a-InGaZnO (In:Ga:Zn = 2:1:3), O atom (neighbours In at 2.13 Å (which has 5 O), In at 2.16 Å (5 O), In at 2.23 Å (6 O), In at 2.27 Å (6 O); 2.84 Å from the defect) at an O vacancy (charge 0; the missing O was bonded to 1 In, 1 Ga and 1 Zn; nearest metals Ga at 1.7 Å, Zn at 1.7 Å, In at 2.2 Å, In at 3.0 Å and Zn at 3.3 Å)
functional: LAK on r²SCAN geometries
remark: such values missed their lab check; a learned potential made the glass
quadrupole coupling C_Q of ¹⁷O: 2.40 MHz
field-gradient asymmetry η: 0.45

a-InGaZnO (In:Ga:Zn = 3:2:1), O atom (bonded to 3 In and 1 Ga at 1.97 to 2.15 Å), quenched structure 3, no defects
functional: r²SCAN with semicore states
remark: such values missed their lab check; a learned potential made the glass; the sign means little, as η is near 1
quadrupole coupling C_Q of ¹⁷O: 0.74 MHz

amorphous Ga-Zn-O with Ga:Zn = 2:1, O atom (bonded to 2 Ga and 1 Zn; 2.69 Å from the defect) at interstitial H (charge -1; as H on metal; nearest metals Ga at 1.6 Å, Zn at 1.8 Å, Ga at 3.0 Å, Ga at 3.1 Å and Ga at 3.2 Å)
functional: LAK on r²SCAN geometries
remark: such values missed their lab check; a learned potential made the glass; usually not the lowest form at this charge; includes a lasting rearrangement of the glass
quadrupole coupling C_Q of ¹⁷O: 4.66 MHz

amorphous In-Ga-Zn oxide (In:Ga:Zn = 2:3:1), O atom (bonded to 1 In, 2 Ga and 1 Zn; 3.55 Å from the defect) at interstitial H (charge +1; as a hydroxyl; nearest metals Ga at 2.3 Å, Zn at 2.5 Å, In at 2.6 Å, Ga at 3.0 Å and In at 3.2 Å)
functional: HSE06 on r²SCAN geometries
remark: such values missed their lab check; a learned potential made the glass
quadrupole coupling C_Q of ¹⁷O: 3.87 MHz

amorphous In-Ga oxide (In:Ga = 1:5), O atom (bonded to 1 In and 2 Ga; 3.39 Å from the defect) at an O vacancy holding one H (charge +1; as H on metal; the missing O was bonded to 4 Ga; nearest metals Ga at 1.9 Å, Ga at 2.1 Å, Ga at 2.5 Å, Ga at 2.7 Å and Ga at 3.0 Å)
functional: HSE06 on r²SCAN geometries
remark: such values missed their lab check; a learned potential made the glass; the structure isn't a minimum in HSE06; includes a lasting rearrangement of the glass
quadrupole coupling C_Q of ¹⁷O: 5.82 MHz

In2O3 (amorphous), O atom (bonded to 3 In; 2.87 Å from the defect) at two interstitial H from a split H2 (charge 0; as one H on metal and a hydroxyl; the metals nearest to either H are In at 1.9 Å, In at 2.1 Å, In at 2.6 Å, In at 2.6 Å and In at 3.1 Å)
functional: DFT-r2SCAN
remark: such values missed their lab check; a learned potential made the glass; includes a lasting rearrangement of the glass
quadrupole coupling C_Q of ¹⁷O: 5.32 MHz
field-gradient asymmetry η: 0.45

amorphous InGaZnO4, O atom (bonded to 2 In, 1 Ga and 1 Zn; 3.78 Å from the defect) at an O vacancy holding one H (charge -1; as H on metal; the missing O was bonded to 1 In, 2 Ga and 1 Zn; nearest metals Ga at 1.5 Å, Zn at 1.7 Å, In at 2.4 Å, Ga at 2.5 Å and Ga at 2.9 Å)
functional: HSE06 on r²SCAN geometries
remark: such values missed their lab check; a learned potential made the glass; it may ionize in a larger cell; metals trap two of the electrons, and in HSE06 such forms are almost never as stable as charge +1
quadrupole coupling C_Q of ¹⁷O: -3.82 MHz

amorphous In-Zn oxide (In:Zn = 5:1), O atom (bonded to 3 In and 1 Zn; 3.84 Å from the defect) at interstitial H (charge -1; as a hydroxyl; nearest metals In at 2.6 Å, In at 2.7 Å, In at 2.7 Å, In at 3.0 Å and In at 3.1 Å)
functional: DFT-r2SCAN
remark: such values missed their lab check; a learned potential made the glass; it may ionize in a larger cell; metals trap two of the electrons, and in HSE06 such forms are almost never as stable as charge +1; includes a lasting rearrangement of the glass
quadrupole coupling C_Q of ¹⁷O: -2.49 MHz
field-gradient asymmetry η: 0.83

amorphous In-Ga-O with In:Ga = 1:2, O atom (bonded to 2 In and 1 Ga at 1.85 to 2.09 Å), quenched structure 7, no defects
functional: r²SCAN with semicore states
remark: such values missed their lab check; a learned potential made the glass
quadrupole coupling C_Q of ¹⁷O: 4.96 MHz

amorphous Ga-Zn-O with Ga:Zn = 5:1, O atom (bonded to 3 Ga; 3.24 Å from the defect) at interstitial H (charge -1; as H on metal; nearest metals Ga at 1.5 Å, Ga at 2.7 Å, Ga at 2.8 Å, Ga at 3.2 Å and Zn at 3.4 Å)
functional: LAK on r²SCAN geometries
remark: such values missed their lab check; a learned potential made the glass; usually not the lowest form at this charge
quadrupole coupling C_Q of ¹⁷O: 5.58 MHz

amorphous In-Ga-O with In:Ga = 2:1, O atom (bonded to 4 In; 3.88 Å from the defect) at interstitial H (charge +1; as a hydroxyl; nearest metals Ga at 2.3 Å, In at 2.4 Å, Ga at 2.6 Å, In at 3.0 Å and In at 3.4 Å)
functional: LAK on r²SCAN geometries
remark: such values missed their lab check; a learned potential made the glass
quadrupole coupling C_Q of ¹⁷O: 2.15 MHz

a-InGaZnO (In:Ga:Zn = 1:4:1), O atom (bonded to 1 In and 2 Ga; 3.94 Å from the defect) at interstitial H (charge -1; as H on metal; nearest metals In at 1.9 Å, In at 2.1 Å, Ga at 2.8 Å, In at 3.0 Å and Ga at 3.0 Å)
functional: DFT-r2SCAN
remark: such values missed their lab check; a learned potential made the glass; usually not the lowest form at this charge
quadrupole coupling C_Q of ¹⁷O: 6.01 MHz
field-gradient asymmetry η: 0.24

amorphous In-Zn-O with In:Zn = 1:2, O atom (bonded to 3 Zn; 3.24 Å from the defect) at interstitial H (charge -1; as H on metal; nearest metals Zn at 1.6 Å, Zn at 1.7 Å, Zn at 3.2 Å, Zn at 3.2 Å and Zn at 3.2 Å)
functional: LAK on r²SCAN geometries
remark: such values missed their lab check; a learned potential made the glass; usually not the lowest form at this charge
quadrupole coupling C_Q of ¹⁷O: 4.27 MHz

amorphous In-Zn oxide (In:Zn = 2:1), O atom (bonded to 4 Zn at 1.89 to 2.02 Å), defect-free, quenched sample 3
functional: LAK on r²SCAN geometries
remark: such values missed their lab check; a learned potential made the glass
quadrupole coupling C_Q of ¹⁷O: 2.01 MHz

amorphous In-Ga-Zn oxide (In:Ga:Zn = 1:3:6), O atom (bonded to 3 Zn at 1.86 to 1.89 Å), defect-free, quenched sample 7
functional: r²SCAN with semicore states
remark: such values missed their lab check; a learned potential made the glass
quadrupole coupling C_Q of ¹⁷O: 4.37 MHz

amorphous Ga-Zn-O with Ga:Zn = 1:2, O atom (neighbours Ga at 1.88 Å (which has 4 O), Zn at 1.90 Å (3 O), Zn at 1.94 Å (4 O), Zn at 2.31 Å (5 O); 2.48 Å from the defect) at an O vacancy holding one H (charge +1; as H on metal; the missing O was bonded to 1 Ga and 2 Zn; nearest metals Ga at 1.7 Å, Zn at 2.0 Å, Zn at 2.1 Å, Ga at 3.0 Å and Zn at 3.4 Å)
functional: DFT-r2SCAN
remark: such values missed their lab check; a learned potential made the glass
quadrupole coupling C_Q of ¹⁷O: 3.22 MHz
field-gradient asymmetry η: 0.35

a-InGaZnO (In:Ga:Zn = 10:1:1), O atom (bonded to 3 In; 3.52 Å from the defect) at an O vacancy with one H 3.1 Å away (charge -1; as H on metal; the missing O was bonded to 4 In; the metals nearest to the vacant site are In at 1.7 Å, In at 1.9 Å, In at 2.2 Å, In at 3.1 Å and In at 3.7 Å)
functional: LAK on r²SCAN geometries
remark: such values missed their lab check; a learned potential made the glass; it may ionize in a larger cell; metals trap two of the electrons, and in HSE06 such forms are almost never as stable as charge +1
quadrupole coupling C_Q of ¹⁷O: 4.10 MHz

amorphous Ga2O3, O atom (bonded to 3 Ga; 2.98 Å from the defect) at interstitial H (charge -1; as a hydroxyl; nearest metals Ga at 2.5 Å, Ga at 2.5 Å, Ga at 2.7 Å, Ga at 3.2 Å and Ga at 3.2 Å)
functional: HSE06 on r²SCAN geometries
remark: such values missed their lab check; a learned potential made the glass; metals trap two of the electrons
quadrupole coupling C_Q of ¹⁷O: 5.58 MHz

amorphous In-Ga oxide (In:Ga = 1:1), O atom (bonded to 2 In and 1 Ga; 3.93 Å from the defect) at an O vacancy holding two H (charge +2; as one H on metal and a hydroxyl; the missing O was bonded to 3 Ga; nearest metals Ga at 1.9 Å, Ga at 2.0 Å, Ga at 2.4 Å, In at 3.3 Å and Ga at 3.3 Å)
functional: HSE06 on r²SCAN geometries
remark: such values missed their lab check; a learned potential made the glass
quadrupole coupling C_Q of ¹⁷O: 6.13 MHz

amorphous In-Zn oxide (In:Zn = 1:1), O atom (bonded to 2 In and 2 Zn; 3.53 Å from the defect) at an O vacancy (charge +2; the missing O was bonded to 3 In and 1 Zn; nearest metals Zn at 1.8 Å, In at 2.5 Å, In at 2.7 Å, In at 2.7 Å and Zn at 3.0 Å)
functional: DFT-r2SCAN
remark: such values missed their lab check; a learned potential made the glass; includes a lasting rearrangement of the glass
quadrupole coupling C_Q of ¹⁷O: 3.08 MHz
field-gradient asymmetry η: 0.53

amorphous Ga-Zn-O with Ga:Zn = 1:1, O atom (bonded to 1 Ga and 3 Zn at 1.84 to 2.11 Å) (the lower in coupling of 2 such), quenched structure 7, no defects
functional: LAK on r²SCAN geometries
remark: such values missed their lab check; a learned potential made the glass
quadrupole coupling C_Q of ¹⁷O: -2.51 MHz

amorphous Ga-Zn oxide (Ga:Zn = 1:5), O atom (bonded to 2 Ga and 1 Zn; 2.86 Å from the defect) at interstitial H (charge -1; as H on metal; nearest metals Zn at 1.7 Å, Zn at 1.8 Å, Zn at 2.9 Å, Zn at 3.0 Å and Ga at 3.1 Å)
functional: DFT-r2SCAN
remark: such values missed their lab check; a learned potential made the glass; usually not the lowest form at this charge
quadrupole coupling C_Q of ¹⁷O: 5.47 MHz
field-gradient asymmetry η: 0.48

a-InGaZnO (In:Ga:Zn = 1:3:2), O atom (bonded to 1 In, 1 Ga and 1 Zn; 2.35 Å from the defect) at interstitial H (charge +1; as a hydroxyl; nearest metals Ga at 2.5 Å, Ga at 2.5 Å, Ga at 3.3 Å, Zn at 3.4 Å and Ga at 3.5 Å)
functional: HSE06 on r²SCAN geometries
remark: such values missed their lab check; a learned potential made the glass
quadrupole coupling C_Q of ¹⁷O: 4.71 MHz

amorphous In-Zn-O with In:Zn = 1:3, O atom (bonded to 1 In and 3 Zn; 2.92 Å from the defect) at an O vacancy (charge +2; the missing O was bonded to 1 In and 3 Zn; nearest metals Zn at 2.1 Å, Zn at 2.1 Å, In at 2.5 Å, Zn at 2.8 Å and In at 3.3 Å)
functional: LAK on r²SCAN geometries
remark: such values missed their lab check; a learned potential made the glass
quadrupole coupling C_Q of ¹⁷O: -2.61 MHz

a-InGaZnO (In:Ga:Zn = 1:2:1), O atom (bonded to 2 In and 2 Ga; 2.99 Å from the defect) at an O vacancy holding two H (charge 0; as two H on metals; the missing O was bonded to 1 In, 1 Ga and 1 Zn; nearest metals Zn at 1.8 Å, Ga at 2.1 Å, In at 2.6 Å, Ga at 3.1 Å and Ga at 3.2 Å)
functional: DFT-r2SCAN
remark: such values missed their lab check; a learned potential made the glass
quadrupole coupling C_Q of ¹⁷O: 2.63 MHz
field-gradient asymmetry η: 0.56

amorphous In-Zn-O with In:Zn = 1:5, O atom (bonded to 4 Zn; 3.35 Å from the defect) at an O vacancy (charge +2; the missing O was bonded to 1 In and 3 Zn; nearest metals Zn at 2.4 Å, Zn at 2.5 Å, Zn at 2.7 Å, Zn at 3.1 Å and In at 3.1 Å)
functional: LAK on r²SCAN geometries
remark: such values missed their lab check; a learned potential made the glass; includes a lasting rearrangement of the glass
quadrupole coupling C_Q of ¹⁷O: 2.36 MHz

a-InGaZnO (In:Ga:Zn = 3:1:1), O atom (bonded to 1 In and 2 Ga; 2.60 Å from the defect) at interstitial H (charge -1; as a hydroxyl; nearest metals Ga at 2.6 Å, Ga at 2.7 Å, In at 2.7 Å, In at 2.8 Å and In at 3.2 Å)
functional: DFT-r2SCAN
remark: such values missed their lab check; a learned potential made the glass; metals trap two of the electrons, and in HSE06 such forms are almost never as stable as charge +1
quadrupole coupling C_Q of ¹⁷O: 3.77 MHz
field-gradient asymmetry η: 0.30

amorphous In-Ga-Zn oxide (In:Ga:Zn = 2:1:2), O atom (bonded to 2 Ga and 1 Zn at 1.83 to 2.00 Å), defect-free, quenched sample 6
functional: LAK on r²SCAN geometries
remark: such values missed their lab check; a learned potential made the glass
quadrupole coupling C_Q of ¹⁷O: 4.35 MHz

amorphous In-Ga-O with In:Ga = 3:1, O atom (bonded to 2 In and 1 Ga; 3.06 Å from the defect) at interstitial H (charge +1; as a hydroxyl; nearest metals Ga at 2.2 Å, In at 2.6 Å, In at 3.0 Å, Ga at 3.1 Å and In at 3.2 Å)
functional: DFT-r2SCAN
remark: such values missed their lab check; a learned potential made the glass
quadrupole coupling C_Q of ¹⁷O: 5.39 MHz
field-gradient asymmetry η: 0.35